First-principles data

crystal	symmetry	theory	energy of formation [eV per atom]
CoFeSb4O12	Cmmm	r²SCAN+U	-1.66
TlPu2S6	Immm	DFT (r2SCAN)	-1.36
Sc10Sn3Bi3	P-62m	DFT (r2SCAN)	-0.73
TbAg2In	Fm-3m	DFT (r2SCAN)	-0.43
CaZr4Ir5	P4/mmm	DFT (r2SCAN)	-0.81
BeH2Br2	C2/c	r²SCAN+rVV10	-0.67
RuCuZn2	Fm-3m	DFT (r2SCAN)	-0.05
pyrochlore La2Ti2O7	Fd-3m	DFT (r2SCAN)	-3.58
CaCoGa6	P4/mmm	DFT (r2SCAN)	-0.31
SrPtZn2Al	Imm2	DFT (r2SCAN)	-0.60
SrCrAmNbO6	F-43m	r²SCAN+U	-3.05
ZrNbN	P4/nmm	DFT (r2SCAN)	-1.26
NbCoRu	C2/m	DFT (r2SCAN)	-0.10
Rb2HgSiTe4	I-42m	r²SCAN+rVV10	-0.66
LaIrPdSi2	I-4m2	DFT (r2SCAN)	-0.97
Y2Rh5SnSi2	P4/mbm	DFT (r2SCAN)	-0.99